Computed values

With r2SCAN+rVV10, we obtain for BaZnCl4 [Pnna] a calculated bandgap of 5.4 eV.
With HSE06 hybrid DFT, we obtain for Tl2CdBr8 [P-3] a calculated bandgap of 2.0 eV.